Simulation summary

formula & case & functional & remark & log10(net TOF / s⁻¹) at 150 °C, without competing reactions & log10(net TOF / s⁻¹) at 250 °C, without competing reactions & log10(net TOF / s⁻¹) at 350 °C, without competing reactions \\
\hline
amorphous SiO2 with 4.1 OH per nm² & reaction O-[C3H9Si]* + AlMe3 → O-AlMe2* + [C3H9Si]Me (AlMe3 = trimethylaluminium) at a full inhibitor layer of (dimethylamino)trimethylsilane (bound by SiMe3(NMe2) + H* → SiC3H9* + C2H7N; 2.8 per nm²), less one molecule per cell,, 1.45 nm² cell, gas at 10 Pa & transition-state theory on r2SCAN+rVV10 & not checked against measurements; one patch of a glass that a learned potential made; the slab has a lower form; with estimated vibrations & -16.0 & -13.3 & -11.4 \\